{"compound": "Rh₄PtGa₅(1 1 0) slab", "space_group": "P4/mmm", "system": "4.1 Å thick film", "method": "r2SCAN+SOC", "remark": "doubtful: it includes the strain energy of another functional's geometry", "E_surf [J m⁻²]": 1.53}
{"compound": "MgTiN₂(112̄0) slab", "space_group": "R3̄m", "system": "13.5 Å thick film", "method": "HISS", "remark": "doubtful: it includes the strain energy of another functional's geometry", "E_surf [J m⁻²]": 2.73}
{"compound": "NdRhSi3", "space_group": "I4mm", "system": "(100) surface, 4.2 Å film", "method": "DFT-PBEsol", "E_surf [J m⁻²]": 1.49}
{"compound": "ScNi₂Al₂(1 0 0) slab", "space_group": "P4/nmm", "system": "7.6 Å thick film", "method": "DFT-HSE06", "remark": "doubtful: it includes the strain energy of another functional's geometry", "E_surf [J m⁻²]": 1.66}
{"compound": "VPd₅(0 1 0) slab", "space_group": "Cmmm", "system": "22.8 Å thick film", "method": "DFT-HSE06", "remark": "doubtful: it includes the strain energy of another functional's geometry", "E_surf [J m⁻²]": 1.22}
{"compound": "HfTaNb", "space_group": "P3m1", "system": "(11-20) surface, 9.4 Å film", "method": "DFT-PBEsol", "E_surf [J m⁻²]": 2.20}
{"compound": "TiAu4", "space_group": "I4/m", "system": "(100) surface, 9.7 Å film", "method": "PET-MAD-S 1.6 (machine-learned potential)", "E_surf [J m⁻²]": 1.63}
{"compound": "Y₅Au₄Al(1 1 0) slab", "space_group": "P4/mmm", "system": "5.0 Å thick film", "method": "DFT-PBEsol", "E_surf [J m⁻²]": 1.14}
{"compound": "FeNi₅(1 1 0) slab", "space_group": "P4/mmm", "system": "6.9 Å thick film", "method": "EAM (force field)", "E_surf [J m⁻²]": 1.81}
{"compound": "CuCoS₂(112̄0) slab", "space_group": "R3̄m", "system": "8.3 Å thick film", "method": "DFT-r2SCAN", "E_surf [J m⁻²]": 0.85}
{"compound": "ScZnSn(0 0 1) slab", "space_group": "Pnma", "system": "12.3 Å thick film", "method": "DFT-r2SCAN", "E_surf [J m⁻²]": 1.03}
{"compound": "CuIn2PSe2", "space_group": "I-4m2", "system": "(100) surface, 10.3 Å film", "method": "MS0", "remark": "doubtful: it includes the strain energy of another functional's geometry", "E_surf [J m⁻²]": 0.54}
{"compound": "YAu2", "space_group": "I4/mmm", "system": "(001) surface, 4.5 Å film", "method": "DFT-r2SCAN", "E_surf [J m⁻²]": 1.16}
{"compound": "BaNi₃P₂(1 0 0) slab", "space_group": "C2/m", "system": "6.6 Å thick film", "method": "r2SCAN+rVV10", "E_surf [J m⁻²]": 1.18}
{"compound": "CuGe₂As₃(0 1 0) slab", "space_group": "Cc", "system": "11.9 Å thick film", "method": "PET-OMAD-S (machine-learned potential)", "E_surf [J m⁻²]": 0.64}
{"compound": "IrPTe(0 1 0) slab", "space_group": "Pca2₁", "system": "12.1 Å thick film", "method": "SCAN+rVV10", "remark": "doubtful: it includes the strain energy of another functional's geometry", "E_surf [J m⁻²]": 1.16}
{"compound": "Be2SeTe", "space_group": "I-42d", "system": "(110) surface, 11.4 Å film", "method": "HSE03", "remark": "doubtful: it includes the strain energy of another functional's geometry", "E_surf [J m⁻²]": 0.46}
{"compound": "Mg3CuAl3Ge2", "space_group": "P-62m", "system": "(10-10) surface, 5.8 Å film", "method": "AM05", "remark": "doubtful: it includes the strain energy of another functional's geometry", "E_surf [J m⁻²]": 1.06}
{"compound": "BaCaZnAs₂(0 1 0) slab", "space_group": "Cmc2₁", "system": "8.5 Å thick film", "method": "DFT-PBEsol", "E_surf [J m⁻²]": 0.68}
{"compound": "NbAu(1 0 0) slab", "space_group": "Cmme", "system": "3.6 Å thick film", "method": "SevenNet-l3i5 (machine-learned potential)", "remark": "doubtful", "E_surf [J m⁻²]": 1.08}
{"compound": "P₄N₆O(0 1 0) slab", "space_group": "Pnnm", "system": "6.9 Å thick film", "method": "DFT-PBEsol", "E_surf [J m⁻²]": 1.10}
{"compound": "FeCo₃Ni₈(101̄0) slab", "space_group": "P3̄1m", "system": "3.7 Å thick film", "method": "PBEsol+SOC", "E_surf [J m⁻²]": 2.77}
{"compound": "LaPTe(0 1 0) slab", "space_group": "Pnma", "system": "8.0 Å thick film", "method": "DFT-PBEsol", "E_surf [J m⁻²]": 0.80}
{"compound": "ordered Cd₀.₈Zn₀.₂S₀.₆Se₀.₄(0 1 0) slab", "space_group": "Cm", "system": "8.2 Å thick film", "method": "BEEF-vdW", "remark": "doubtful: it includes the strain energy of another functional's geometry", "E_surf [J m⁻²]": 0.35}
{"compound": "PtPd₆Au₂(1 0 0) slab", "space_group": "C2/m", "system": "8.3 Å thick film", "method": "SevenNet-l3i5 (machine-learned potential)", "E_surf [J m⁻²]": 1.28}
{"compound": "AuCuSi(1 1 0) slab", "space_group": "F4̄3m", "system": "4.0 Å thick film", "method": "SevenNet-0 (machine-learned potential)", "E_surf [J m⁻²]": 0.65}
{"compound": "SrCrMn2F8", "space_group": "Cmmm", "system": "(100) surface, 7.0 Å film", "method": "DFT-r2SCAN", "remark": "not the ground state", "E_surf [J m⁻²]": 0.40}
{"compound": "BaCa₆(101̄0) slab", "space_group": "R3̄", "system": "9.5 Å thick film", "method": "MS-PBEl", "remark": "doubtful: it includes the strain energy of another functional's geometry", "E_surf [J m⁻²]": 0.45}
{"compound": "Ir₃Rh₃Pt(101̄1) slab", "space_group": "R3̄", "system": "11.2 Å thick film", "method": "MACE-MPA-0 (machine-learned potential)", "E_surf [J m⁻²]": 2.53}
{"compound": "Mn₃Pt(1 1 1) slab", "space_group": "Pm3̄m", "system": "6.2 Å thick film", "method": "DFT-r2SCAN", "remark": "doubtful: it includes the strain energy of another functional's geometry", "E_surf [J m⁻²]": 1.36}
{"compound": "Sc₃Pt₂Ag₃(101̄0) slab", "space_group": "P6̄2m", "system": "6.3 Å thick film", "method": "HSEsol", "remark": "doubtful: it includes the strain energy of another functional's geometry", "E_surf [J m⁻²]": 1.94}
{"compound": "BeGeN₂(0 1 0) slab", "space_group": "Pna2₁", "system": "14.8 Å thick film", "method": "DFT-r2SCAN", "E_surf [J m⁻²]": 2.13}